LAK with a full core hole on r²SCAN geometries gives an O atom (neighbours Ga at 1.75 Å (which has 3 O), Ga at 1.90 Å (4 O), Zn at 1.96 Å (4 O); 2.95 Å from the defect) at an O vacancy (charge +2; the missing O was bonded to 2 In and 1 Ga; nearest metals In at 2.4 Å, Ga at 2.5 Å, In at 2.6 Å, Ga at 3.2 Å and In at 3.4 Å) in amorphous InGaZnO₄ with a low mass density of 5.24 g cm⁻³ (remark: such values missed their lab check; a learned potential made the glass) an O K-edge absorption onset shift relative to the same atom without the defect of -1.59 eV and a change in oxygen K-edge X-ray absorption centroid energy from that of the same atom without the defect of -0.02 eV.
r²SCAN with a full core hole predicts that an O atom (of a hydroxyl; neighbours Ga at 1.92 Å (which has 5 O), In at 2.08 Å (5 O); H at 0.980 Å; 0.98 Å from the defect) at interstitial H (charge +1; as a hydroxyl; nearest metals Zn at 2.3 Å, Ga at 2.5 Å, In at 2.6 Å, In at 3.4 Å and In at 3.4 Å) in amorphous phase of In-Ga-Zn-O with 4:1:1 cation stoichiometry (remark: such values missed their lab check; a learned potential made the glass; includes a lasting rearrangement of the glass) has an O K-edge absorption onset shift relative to the same atom without the defect of 2.11 eV and a change in oxygen K-edge X-ray absorption centroid energy from that of the same atom without the defect of 1.14 eV.